DFT results

* InGa5Se6 (Cm): HSE06+D3(BJ) electron effective mass m* 0.20 m_e
* rock salt CsF (Fm-3m): r2SCAN+SOC electron effective mass m* 0.42 m_e
* Sc4SeS3Cl4 (Fmm2): r2SCAN+rVV10 (remark: doubtful) electron effective mass m* 2.80 m_e
* MgIn2SiO6 (R-3): r2SCAN electron effective mass m* 0.31 m_e
* LiYPtSi (F-43m): rSCAN electron effective mass m* 0.44 m_e
* InAl3P2Sb2 (Cmm2): TASK electron effective mass m* 0.25 m_e
* Zn5S3Te2 (C2): PBEsol electron effective mass m* 0.12 m_e
* Cd3HgZn2Te5Se (Cm): HSEsol electron effective mass m* 0.09 m_e
* Na2HgSnS4 (I-4): r2SCAN electron effective mass m* 0.31 m_e
* Be2GeSiP4 (I-4): SG4 electron effective mass m* 0.31 m_e
* TiAuIn (F-43m): mBJ electron effective mass m* 0.67 m_e
* SrLuAuS3 (Cmcm): r2SCAN (remark: doubtful) electron effective mass m* 0.31 m_e
* Zn2SeCl2 (P-3m1): r2SCAN+D3(BJ) electron effective mass m* 0.30 m_e
* CaGeTeSe (P2/m): WC electron effective mass m* 0.20 m_e
* CdPb3Ga4O10 (P1): PBEsol electron effective mass m* 0.69 m_e
* Ca4TeO3 (Pm-3m): r2SCAN electron effective mass m* 0.48 m_e